Relaxed structures from a DFT study of Fe on Ti's site at the top of the slip by 1/3[-12-10] on (10-10) in Ti (P63/mmc)

They can include metastable forms and reference structures, such as a clean host or a free molecule. Learned potentials proposed many of the starting structures, and made any amorphous part.

A guest at one site (FeTi143, net moment 3.9 μB), relaxed in r2SCAN with the slip held:
144
Lattice="5.8718 -9.2776 0 5.8718 9.2776 0 0.4404 0 23.0666" pbc="T T T"
Ti 5.915 -5.799 0.756
Ti 2.933 -1.157 0.77
Ti 5.875 -1.163 0.77
Ti 8.805 -1.163 0.77
Ti 2.891 3.479 0.755
Ti 5.856 3.479 0.762
Ti 8.823 3.479 0.763
Ti 5.875 8.121 0.77
Ti 4.41 -3.483 1.632
Ti 4.398 1.163 1.631
Ti 7.34 1.169 1.635
Ti 10.282 1.163 1.632
Ti 4.398 5.795 1.631
Ti 7.34 5.789 1.635
Ti 7.34 -3.463 1.667
Ti 1.468 1.144 1.667
Ti 4.413 -5.799 3.306
Ti 7.339 -5.799 3.311
Ti 1.468 -1.167 3.319
Ti 4.404 -1.16 3.311
Ti 7.34 -1.152 3.319
Ti 10.276 -1.16 3.311
Ti 4.395 3.479 3.305
Ti 7.34 3.479 3.31
Ti 5.872 -8.12 4.214
Ti 2.937 -3.482 4.198
Ti 5.872 -3.477 4.214
Ti 8.808 -3.477 4.213
Ti 2.936 1.157 4.213
Ti 5.87 1.162 4.199
Ti 8.809 1.163 4.198
Ti 5.87 5.796 4.199
Ti 5.874 -5.799 5.844
Ti 2.937 -1.164 5.843
Ti 5.871 -1.156 5.845
Ti 8.809 -1.155 5.843
Ti 2.934 3.479 5.841
Ti 5.868 3.479 5.836
Ti 8.811 3.479 5.838
Ti 5.871 8.114 5.845
Ti 4.404 -3.48 6.777
Ti 7.341 -3.477 6.782
Ti 1.469 1.158 6.782
Ti 4.402 1.159 6.776
Ti 7.34 1.164 6.773
Ti 10.276 1.161 6.777
Ti 4.402 5.799 6.776
Ti 7.34 5.795 6.773
Ti 4.402 -5.799 8.343
Ti 1.47 -1.162 8.348
Ti 4.403 -1.16 8.343
Ti 7.341 -1.157 8.348
Ti 10.275 -1.159 8.343
Ti 4.404 3.479 8.336
Ti 7.339 3.479 8.347
Ti 7.342 -5.799 8.351
Ti 5.871 -8.117 9.389
Ti 2.935 -3.48 9.394
Ti 5.871 -3.48 9.389
Ti 8.812 -3.48 9.401
Ti 2.94 1.161 9.401
Ti 5.87 1.159 9.384
Ti 8.807 1.161 9.394
Ti 5.87 5.799 9.384
Ti 4.845 -5.799 11.012
Ti 7.783 -5.799 11.026
Ti 1.91 -1.16 11.018
Ti 4.843 -1.159 11.011
Ti 7.781 -1.159 11.018
Ti 10.715 -1.16 11.011
Ti 4.838 3.479 11.003
Ti 7.783 3.479 11.022
Ti 6.312 -8.117 12.059
Ti 3.379 -3.48 12.06
Ti 6.312 -3.48 12.059
Ti 9.249 -3.48 12.067
Ti 3.377 1.16 12.067
Ti 6.309 1.161 12.054
Ti 9.251 1.16 12.06
Ti 6.309 5.797 12.054
Ti 6.309 -5.799 13.634
Ti 3.375 -1.161 13.629
Ti 6.313 -1.159 13.626
Ti 9.247 -1.159 13.629
Ti 3.381 3.479 13.635
Ti 6.306 3.479 13.629
Ti 9.253 3.479 13.632
Ti 6.313 8.117 13.626
Ti 4.847 -3.476 14.563
Ti 7.78 -3.487 14.562
Ti 1.908 1.167 14.562
Ti 4.842 1.156 14.563
Ti 7.779 1.163 14.553
Ti 10.718 1.156 14.563
Ti 4.842 5.803 14.563
Ti 7.779 5.795 14.553
Ti 4.845 -5.799 16.203
Ti 7.78 -5.799 16.221
Ti 1.908 -1.158 16.184
Ti 4.845 -1.16 16.212
Ti 7.78 -1.162 16.184
Ti 10.717 -1.16 16.212
Ti 4.845 3.479 16.202
Ti 7.78 3.479 16.203
Ti 6.318 -8.111 17.092
Ti 3.372 -3.475 17.079
Ti 6.318 -3.486 17.092
Ti 9.242 -3.486 17.092
Ti 3.37 1.167 17.092
Ti 6.316 1.156 17.08
Ti 9.244 1.156 17.079
Ti 6.316 5.802 17.08
Ti 6.3 -5.799 18.805
Ti 6.329 -1.176 18.756
Ti 9.232 -1.175 18.755
Ti 3.36 -1.144 18.755
Ti 3.389 3.479 18.805
Ti 6.306 3.479 18.759
Ti 9.253 3.479 18.758
Ti 6.329 8.134 18.756
Ti 4.821 -3.458 19.61
Ti 4.867 1.138 19.61
Ti 10.693 1.138 19.61
Ti 7.78 1.157 19.613
Ti 4.867 5.821 19.61
Ti 7.78 5.801 19.613
Ti 7.78 -3.514 19.667
Ti 1.908 1.194 19.667
Ti 4.883 -5.799 21.27
Fe 7.779 -5.799 21.31
Ti 4.844 -1.16 21.32
Ti 7.781 -1.184 21.298
Ti 10.716 -1.159 21.32
Ti 1.909 -1.135 21.298
Ti 4.806 3.479 21.269
Ti 7.78 3.479 21.298
Ti 6.346 -8.098 22.142
Ti 6.346 -3.499 22.142
Ti 9.215 -3.498 22.142
Ti 3.343 1.179 22.142
Ti 3.385 -3.486 22.158
Ti 6.303 1.166 22.158
Ti 9.257 1.166 22.158
Ti 6.303 5.792 22.158
